Computed values

Q: What does r²SCAN give for Sc₂SnP [#63]?
A: The atomic volume is 21 Å3/atom.

Q: What does r2SCAN+D4 give for BeHgZnS₃ [#44] (-1.5% biaxial strain in the (100) plane)?
A: The strain energy per atom is 4.028 meV per atom and the mean in-plane normal stress in the tension-positive convention is -2.228 GPa.